First-principles data

Calculations on hydrogen loss from adsorbed CH3CH(CH3)OH (CH3CH(CH3)OH* → CH3C(CH3)OH* + H*) on the Ru(0001) slab carrying 1.9 preadsorbed C5H4Me groups per nm² (1.59 nm² cell) with harmonic transition-state theory on RPBE//rev-vdW-DF2 (remark: any barrier to entering the layer is left out; may be too fast, as any rise to the separated fragments isn't counted) yield a log10 γ (reaction probability per gas-phase collision with the surface, no blocking by the layer, 300 °C) of -16.7.